First-principles data

At the transition-state theory on rev-vdW-DF2//r2SCAN+rVV10 (no better than guessing on published processes) level, the initial uptake of HfCl4 after the inhibitor benzotriazole (100 Pa; a full layer wherever it stays) on bare Cu(111) vs. a-SiO2 (4.1 OH/nm²) (P_prec = 10 Pa) (remark: this method missed its lab check on sticking probabilities; first steps on ideal surfaces, not a film's selectivity; one patch of a glass that a learned potential made; the limits are for a further step that takes 1 s or no time; the slab has a lower form; this approach missed its lab check on selectivity; uptake on Cu(111) is rough; uptake on SiO2 may be too low) shows a lower bound on the base-10 logarithm of the uptake rate on Cu(111) relative to SiO2 at 150 °C of -41.6, a lower bound on the base-10 logarithm of the uptake rate on Cu(111) relative to SiO2 at 250 °C of -35.9, a lower bound on the base-10 logarithm of the uptake rate on Cu(111) relative to SiO2 at 350 °C of -32.1, an upper limit of log10 of the uptake rate on Cu(111) over that on SiO2 at 150 °C of -29.2, an upper limit of log10 of the uptake rate on Cu(111) over that on SiO2 at 250 °C of -23.6 and an upper limit of log10 of the uptake rate on Cu(111) over that on SiO2 at 350 °C of -19.8.